Within PBE, SSeTi2 [Imm2] is found to have a mean Fermi velocity ⟨vF⟩ of 2.157 10⁵ m/s.
Within PBEsol, AsInPSb [Pmm2] (remark: doubtful) is found to have a mean Fermi velocity ⟨vF⟩ of 6.418 10⁵ m/s.
Within PBE, CuSb2Si [P4/mmm] (at 4 GPa) (remark: doubtful) is found to have a mean Fermi velocity ⟨vF⟩ of 10.35 10⁵ m/s.
Within PBEsol+D3, the Tl-Bi compound TlBi [R-3m] (remark: doubtful) is found to have a mean Fermi velocity ⟨vF⟩ of 10.26 10⁵ m/s.
the Ni-Ag-Cu compound NiAgCu2 [P4mm] was studied in r2SCAN, where its mean Fermi velocity ⟨vF⟩ equals 5.265 10⁵ m/s.
Within SCAN, TiN (titanium nitride) [P6_3/mmc] (on the lattice of HfN) (remark: doubtful) is found to have a mean Fermi velocity ⟨vF⟩ of 2.952 10⁵ m/s.
GaInNSb [Pmm2] was studied in PBE, where its mean Fermi velocity ⟨vF⟩ equals 7.209 10⁵ m/s.
Within revPBE+D3, HgGaTe2 (mercury gallium telluride) [R-3m] (on the lattice of InGaTe2) is found to have a mean Fermi velocity ⟨vF⟩ of 10.48 10⁵ m/s.
the La-Pb compound LaPb3 [Pm-3m] was studied in r2SCAN (remark: doubtful), where its mean Fermi velocity ⟨vF⟩ equals 5.450 10⁵ m/s.
Within PBE, HgSb3 (mercury antimonide) [I4/mmm] (on the lattice of HgBi3) is found to have a mean Fermi velocity ⟨vF⟩ of 9.099 10⁵ m/s.
Within WC, AuAg3 [Cmmm] (+3% uniaxial strain along [001]) (remark: doubtful) is found to have a mean Fermi velocity ⟨vF⟩ of 11.30 10⁵ m/s.
Within PBEsol, ZrN (zirconium nitride) [P6_3/mmc] (-1% biaxial strain in the (11-20) plane) (remark: doubtful) is found to have a mean Fermi velocity ⟨vF⟩ of 4.787 10⁵ m/s.
Within PBE, HgTe (mercury telluride) [P6_3/mmc] is found to have a mean Fermi velocity ⟨vF⟩ of 2.565 10⁵ m/s and a total energy with respect to the P3121 structure of 84.80 meV atom⁻¹.
Within r2SCAN+SOC, InNPTl [R3m] (at 1.5 GPa) (remark: doubtful) is found to have a mean Fermi velocity ⟨vF⟩ of 3.394 10⁵ m/s.
hcp Ir [P63/mmc] (+3% biaxial strain in the (11-20) plane, other dimensions held) was studied in WC (remark: doubtful), where its mean Fermi velocity ⟨vF⟩ equals 4.850 10⁵ m/s.
Within PBEsol, the Co-Fe compound CoFe [R-3m] (+1.5% uniaxial strain along [0001]) is found to have a mean Fermi velocity ⟨vF⟩ of 2.745 10⁵ m/s, a largest local spin magnetic moment μ_spin of 2.346 μ_B, an elastic strain energy of 1.963 meV atom⁻¹ and a σ_uniaxial (tensile > 0) of 4.232 GPa. In the lab, unstrained CoFe (Pm-3m) shows an ordered moment of 2.8 μB (for Fe, ordered alloy, approximate, neutron diffraction and magnetization).